DFT results

PBEsol+DMFT run on Mg2Co3Ga (#166) finished: largest lasting magnetic moment of any d shell in the paramagnetic regime = 0.662 μB, largest unscreened (instantaneous) d-shell local moment = 1.483 μB
r2SCAN run on Cs2KNiF6 (Fm-3m), (110) surface, 12.5 Å film (remark: doubtful) finished: electronic DOS in a window of about ±0.2 eV centered on the Fermi energy = 0.266 states/eV per atom, spin polarization P close to the Fermi level = -2.89 %, largest single-site spin moment (m_max) = 2.113 μB
PET-OMat-S (machine-learned potential) run on Tl5Br4I (C2/m), (100) surface, 13.5 Å film finished: γ_surf = 0.14 J/m^2
PBEsol+D3(BJ) run on MgCu4Bi (F-43m) (remark: doubtful: it includes the strain energy of another functional's geometry) finished: ΔE_f = -0.04 eV atom⁻¹
HSE06 run on X1-La2SiO5, Sr dopant on a La site (7-fold site), 1 of 8 replaced finished: substitution energy = 4.32 eV
HSE06 run on CdHgSSe (#156), P dopant on a S site (next to 4 Cd), 1 of 9 replaced (remark: doubtful: it includes the strain energy of another functional's geometry) finished: substitution energy = 2.76 eV
HSE06 run on Sn2Si5 (#1), B dopant on a Si site (site 10 of 10), 1 of 20 replaced finished: electronic DOS in a window of about ±0.4 eV centered on the Fermi energy = 0.073 states/eV per atom
r2SCAN run on Ag2HgGeSe4(100) surface (#121), 11.8 Å thick film finished: average nearest-neighbor distance = 2.446 angstrom, film thickness (nucleus to nucleus) = 12.03 angstrom, shortest interatomic distance d_min = 2.301 angstrom
r2SCAN run on Mg2PtAg3O6 (#12) finished: shortest interatomic distance d_min = 2.002 angstrom
r2SCAN run on Sc2IrCo (Fm-3m), (110) surface, 6.7 Å film finished: γ_surf = 1.98 J/m^2
r2SCAN run on Zn2SnAs3 (#9), neutral vacant Sn site, 36 atoms/cell finished: electronic DOS in a window of about ±0.4 eV centered on the Fermi energy = 0.327 states/eV per atom
r2SCAN+D3(BJ)-ATM run on In4Ga3Te6Se (#2) finished: calculated band gap = 0.00 eV